{"compound": "clean (0001) facet of Ru", "system": "reaction HfI4 → HfI3* + I* at a full inhibitor layer of ethanol (bound by EtOH → C2H5O* + ½ H2; 5.7 per nm²), less one molecule per cell,, surface cell area 1.57 nm²", "method": "r²SCAN+rVV10", "remark": "not checked against measurements; the inhibitors move aside, over an unknown barrier", "reaction energy (from the separated reactants to the adsorbed products) [eV]": -3.48}
{"compound": "MoO2(C2H5)I* → MoO2(C2H4)I* + H* on Mo(110)", "method": "optB88-vdW//rev-vdW-DF2", "remark": "this method puts whole depositions too far uphill", "reaction energy (each species adsorbed separately) [eV]": -0.52}
{"compound": "methylated amorphous SiO2 with 2.8 Si-CH3/nm² and 1.4 OH/nm² (model of SiOCH)", "system": "reaction toluidine → C7H8N* + H* (by N-H scission, opening one of the surface's Si-O bonds; toluidine = p-toluidine), surface cell area 1.45 nm²", "method": "rev-vdW-DF2//r²SCAN+rVV10", "remark": "not checked against measurements; one patch of a glass that a learned potential made; the slab may have a lower form", "reaction energy (from the separated reactants to the adsorbed products) [eV]": 0.53}
{"compound": "bare W(110)", "system": "reaction MoO2Cl2 → MoOCl2* + O* at a full inhibitor layer of acetic acid (bound by AcOH → C2H3O2* + ½ H2; 7.4 per nm²), 1.48 nm² cell", "method": "rev-vdW-DF2//r²SCAN+rVV10", "remark": "not checked against measurements; the inhibitors move aside, over an unknown barrier", "reaction energy (from the separated reactants to the adsorbed products) [eV]": 0.97}